{"compound": "bare Rh(111)", "system": "surface Rh atom (bonded to 9 Rh, and to Cl of the adsorbate; level with the adsorbate-free surface's top heavy atom; one of 4 alike) beside reacted NbCl5 (split into Cl4Nb (on Rh) and Cl (on Rh)), coverage 1.01 per nm²", "method": "r2SCAN ΔSCF on r2SCAN+rVV10 geometries", "remark": "its lab check passed, but had no case like this; other products may be lower", "Rh 3d5/2 core-level binding energy (CLBE, Fermi-level reference, aligned to one measured peak) [eV]": 306.91, "Rh 3d5/2 binding energy shift relative to the substrate peak [eV]": -0.31, "initial-state contribution to the Rh 3d5/2 core-level shift relative to the substrate peak [eV]": -0.39, "ΔBE_final(Rh 3d5/2) vs. substrate peak [eV]": 0.08}